DFT-r2SCAN gives decohesion between adjacent (311) planes in Al [Fm-3m] (cut between atomic planes 1.20 Å apart) a tensile stress across the cleavage plane when rigidly opened by 0.15 Å of 7.62 GPa, a tensile stress across the cleavage plane when rigidly opened by 0.3 Å of 12.1 GPa, a tensile stress across the cleavage plane when rigidly opened by 0.45 Å of 14.3 GPa, a tensile stress across the cleavage plane when rigidly opened by 0.6 Å of 14.8 GPa, a tensile stress across the cleavage plane when rigidly opened by 0.8 Å of 13.7 GPa and a tensile stress across the cleavage plane when rigidly opened by 1.05 Å of 11.0 GPa.
DFT-r2SCAN predicts that brittle cleavage along a (111) sheet of N solutes occupying Si lattice sites in Si [Fd-3m] (1.95 N per nm² or 1 per 4 primitive cells of the plane, neutral cell, cut between atomic planes 2.36 Å apart) has a tensile stress across the cleavage plane when rigidly opened by 2.2 Å of 2.51 GPa.
DFT-r2SCAN gives cleavage through a sheet of Ta on Cu sites in the (111) plane of Cu [Fm-3m] (4.52 Ta per nm² or 1 per 4 primitive cells of the plane, neutral cell, cut between atomic planes 2.06 Å apart) a tensile stress across the cleavage plane when rigidly opened by 0.25 Å of 19.1 GPa, a tensile stress across the cleavage plane when rigidly opened by 0.45 Å of 23.0 GPa, a tensile stress across the cleavage plane when rigidly opened by 0.49 Å of 23.0 GPa, a tensile stress across the cleavage plane when rigidly opened by 0.65 Å of 22.1 GPa, a tensile stress across the cleavage plane when rigidly opened by 0.9 Å of 18.6 GPa and a tensile stress across the cleavage plane when rigidly opened by 1.4 Å of 10.9 GPa.
DFT-r2SCAN gives brittle cleavage along a (111) sheet of Cu solutes occupying Pt lattice sites in Pt [Fm-3m] (3.72 Cu per nm² or 1 per 4 primitive cells of the plane, neutral cell, cut between atomic planes 2.27 Å apart) (remark: a lower, probably false magnetic state was set aside) a tensile stress across the cleavage plane when rigidly opened by 0.25 Å of 24.2 GPa, a tensile stress across the cleavage plane when rigidly opened by 0.45 Å of 28.9 GPa, a tensile stress across the cleavage plane when rigidly opened by 0.65 Å of 27.1 GPa, a tensile stress across the cleavage plane when rigidly opened by 0.9 Å of 21.8 GPa, a tensile stress across the cleavage plane when rigidly opened by 1.4 Å of 11.6 GPa and a tensile stress across the cleavage plane when rigidly opened by 2.2 Å of 3.60 GPa.
DFT-r2SCAN gives decohesion between adjacent (111) planes in Al3Sc [Pm-3m] (L12 structure, cut between atomic planes 2.36 Å apart, with Al and Sc outermost on both sides) a tensile stress across the cleavage plane when rigidly opened by 1.4 Å of 10.8 GPa, a tensile stress across the cleavage plane when rigidly opened by 1.9 Å of 5.60 GPa, a tensile stress across the cleavage plane when rigidly opened by 2.6 Å of 2.12 GPa and a tensile stress across the cleavage plane when rigidly opened by 3.6 Å of 0.54 GPa.
DFT-r2SCAN predicts that decohesion between adjacent (110) planes in Ru [Fm-3m] (cut between atomic planes 1.34 Å apart) has a tensile stress across the cleavage plane when rigidly opened by 0.15 Å of 22.0 GPa, a tensile stress across the cleavage plane when rigidly opened by 0.3 Å of 33.2 GPa, a tensile stress across the cleavage plane when rigidly opened by 0.45 Å of 37.8 GPa, a tensile stress across the cleavage plane when rigidly opened by 0.55 Å of 38.5 GPa, a tensile stress across the cleavage plane when rigidly opened by 0.6 Å of 38.3 GPa and a tensile stress across the cleavage plane when rigidly opened by 0.8 Å of 36.0 GPa.
DFT-r2SCAN gives decohesion between adjacent (100) planes in Ga2O3 [C2/m] (β-gallia-type structure, axes b < c < a, β = 104°, cut between atomic planes 1.83 Å apart, with O outermost on both sides) a tensile stress across the cleavage plane when rigidly opened by 0.15 Å of 12.4 GPa, a tensile stress across the cleavage plane when rigidly opened by 0.3 Å of 15.9 GPa, a tensile stress across the cleavage plane when rigidly opened by 0.38 Å of 16.2 GPa, a tensile stress across the cleavage plane when rigidly opened by 0.45 Å of 16.0 GPa, a tensile stress across the cleavage plane when rigidly opened by 0.6 Å of 14.0 GPa and a tensile stress across the cleavage plane when rigidly opened by 0.8 Å of 10.6 GPa.
DFT-r2SCAN predicts that decohesion between adjacent (100) planes in MgF2 [P42/mnm] (rutile-type structure, cut between atomic planes 0.49 Å apart, with F outermost on both sides) has a tensile stress across the cleavage plane when rigidly opened by 1.05 Å of 11.2 GPa, a tensile stress across the cleavage plane when rigidly opened by 1.4 Å of 7.32 GPa, a tensile stress across the cleavage plane when rigidly opened by 1.9 Å of 3.69 GPa, a tensile stress across the cleavage plane when rigidly opened by 2.6 Å of 1.37 GPa and a tensile stress across the cleavage plane when rigidly opened by 3.6 Å of 0.34 GPa.